Computed values

- Si2N2O on Si(001), N atom (bonded to 3 Si at 1.69 to 1.78 Å; 4.3 Å from the defect's centre; 1.7 Å into the amorphous Si2N2O from the interface) at an N vacancy (charge +1; 0.7 Å into the amorphous Si2N2O from the interface) in a stack: PBEsol ΔSCF on HSE06 geometries (remark: atoms' shifts narrowly missed their lab check; one small model of the interface; atoms move off their sites) contribution of final-state screening to the nitrogen 1s XPS shift compared with the same atom without the defect -0.17 eV